Formula, Symmetry, Case, observed, Functional, Remark, Result
cubic copper selenophosphate, "P-43m, cubic", -, -, DFT (LDA), -, νH 0.361; polycrystalline longitudinal sound velocity 4.481 km s⁻¹; transverse elastic wave velocity in the polycrystal 2.089 km s⁻¹; Debye temperature from elastic constants 259.6 K
Ta2Co3Al, Cmmm, -, -, DFT (r2SCAN), -, lowest zone-center optical phonon frequency (negative if imaginary) 47.92 cm⁻¹
tetragonal Cd1 Mg1 Te2, "P4/mmm, tetragonal", -, -, DFT (LDA), -, calculated VBM–CBM gap 0.00 eV
tetragonal Ru1 Si2 Ti2, "P4/mbm, tetragonal", -, -, PET-OMat-S (machine-learned potential), -, lowest zone-center optical phonon frequency (negative if imaginary) 88.44 cm⁻¹
Ga2SiTe, I-42d, +1% uniaxial strain along [001], -, PBEsol+D3, -, E_strain 0.486 meV atom⁻¹; stress along the uniaxial loading direction (positive for tension) 0.635 GPa
rhombohedral In2 Ni3 Te2, "R-3m, rhombohedral", -, -, DFT (r2SCAN), -, calculated VBM–CBM gap 0.00 eV
tetragonal Sr1 Zn2, "I4_1/amd, tetragonal", -, -, DFT-PBEsol, -, c-axis resistivity–mean free path product 14.69 10⁻¹⁶ Ω m²
Hf2TiC3, I4/mmm, -, -, BEEF-vdW, -, D(E) averaged from about 0.2 eV below to about 0.2 eV above EF 0.139 states/eV per atom
tetragonal Al2 As3 Ga4 N3, "P-4m2, tetragonal", -, -, DFT (LDA), -, D(E) averaged from about 0.4 eV below to about 0.4 eV above EF 0.144 states/eV per atom
tetragonal Al4 Cu1 Pt2, "P4/mmm, tetragonal", -, -, PET-MAD-S 1.6 (machine-learned potential), -, compression modulus 134 GPa
orthorhombic chlorine azide, "Cmc2_1, orthorhombic", pressurized to 2 GPa, -, PET-OMAD-S+D3(BJ) (machine-learned potential), doubtful: it relaxed to a cell whose proportions differ from the given one's by over 8%; without LO-TO splitting, highest-frequency Γ mode without LO–TO splitting 2201 cm⁻¹
orthorhombic In1 O3 Sc1, "Imma, orthorhombic", -, -, DFT-PBEsol, -, transverse elastic wave velocity in the polycrystal 3.648 km s⁻¹; Debye temperature from elastic constants 528.4 K
rhombohedral Sb1 Sc2 Te1, "R-3m, rhombohedral", with the lattice vectors of Sc2SbSe, -, DFT-PBEsol, -, D(E) averaged from about 0.2 eV below to about 0.2 eV above EF 0.444 states/eV per atom; average Fermi velocity 5.657 10⁵ m/s; unscreened plasma energy averaged over polarisation directions 4.732 eV; Drude plasma frequency for light polarized in the basal plane 4.789 eV; Drude plasma energy ħω_p along the c axis 4.616 eV; directionally averaged resistivity–mean free path product 14.62 10⁻¹⁶ Ω m²
cubic Al1 F6 Y1, "Fm-3m, cubic", +1.5% (001) biaxial strain, -, DFT (LDA), -, E_strain 5.883 meV atom⁻¹; avg. in-plane stress (+ = tension) 4.002 GPa
In3B2P2As3, R3m, -, -, MACE-MPA-0 (machine-learned potential), -, shear modulus (VRH average) 12.38 GPa; Hill-averaged Young's modulus 35.03 GPa; elastic tensor component C11 76.62 GPa; elastic tensor component C12 63.53 GPa; elastic tensor component C13 52.77 GPa; elastic tensor component C33 133.1 GPa
tetragonal Al2 Au1 Nb1, "P4/mmm, tetragonal", +1% (100) biaxial strain, -, hybrid DFT (HSE06), without LO-TO splitting, highest-frequency Γ mode without LO–TO splitting 323 cm⁻¹
K2Li2SnTe4, Fmm2, -, -, DFT-PBEsol, doubtful, static k value 10.9
cubic Al2 Ru1 Zr1, "F-43m, cubic", -, -, DFT (LDA), -, formation energy from the elements -0.52 eV per atom
hexagonal Cu1 Sn1 Ta1, "P6_3/mmc, hexagonal", -, -, PET-OMAD-S (machine-learned potential), without LO-TO splitting, highest-frequency Γ mode without LO–TO splitting 210 cm⁻¹
hexagonal cadmium monoxide, "P6_3mc, hexagonal", -, -, PET-OMat-S (machine-learned potential), -, lowest zone-center optical phonon frequency (negative if imaginary) 17.92 cm⁻¹
rhombohedral Ca1 Se4 Zn3, "R3m, rhombohedral", -, -, DFT-PBEsol, -, cell volume per atom 24.8 Å3/atom
trigonal Cd2 Pb4 Se5 Te1, "P-3m1, trigonal", -, -, DFT-PBEsol, doubtful: the gap is so narrow that the bands may be inverted, directional harmonic mean hole mass ⟨1/mh*⟩⁻¹ 0.175 mₑ
tetragonal In1 N1 Sc2 Y1, "P4/mmm, tetragonal", -, -, DFT (r2SCAN), -, electrical resistivity at 300 K 25.5 μΩ·cm
tetragonal indium metal, "I4/mmm, tetragonal", -, "resistivity = 8.37 μΩ cm (body-centred tetragonal, 293 K)", DFT-PBEsol, -, electrical resistivity at 300 K 7.4 μΩ·cm
hexagonal Ag1 P2 Sr2 Zn1, "P-6m2, hexagonal", -, -, r²SCAN-L, -, cell volume per atom 23.2 Å3/atom
tetragonal Ga1 Ge1 Mn1, "P4/nmm, tetragonal", "-3.6% biaxial strain in (100), no Poisson relaxation", -, PBEsol+DMFT, -, largest screened d-shell local moment in the paramagnetic phase 1.989 μ_B; highest instantaneous on-site magnetic moment of the d electrons 2.623 μ_B
hexagonal Rh6 Ta1 W1, "P-6m2, hexagonal", -, -, DFT-PBEsol, without LO-TO splitting, highest-frequency Γ mode without LO–TO splitting 257 cm⁻¹
orthorhombic Hf1 Ni2 Sc3, "Fmm2, orthorhombic", -, -, DFT (r2SCAN), -, cell volume per atom 18.7 Å3/atom
monoclinic Hf1 In3 N3 Zr5, "Cm, monoclinic", -, -, HSEsol, -, cell volume per atom 16.9 Å3/atom
anatase titanium(IV) oxide, "I4_1/amd, tetragonal", +1.6% (001) biaxial strain, "unstrained TiO2 (anatase, I41/amd): smallest direct gap = 3.5 eV", GFN1-xTB (tight binding), -, calculated minimum direct energy gap 1.732 eV
triclinic In2 N5 P1 Si2 Sr2, "P1, triclinic", -, -, DFT-PBEsol, -, cell volume per atom 15.7 Å3/atom
orthorhombic Hg4 S1 Se2 Te1, "Amm2, orthorhombic", -, -, DFT (r2SCAN), -, average distance from Se to its 4 nearest neighbors 2.691 Å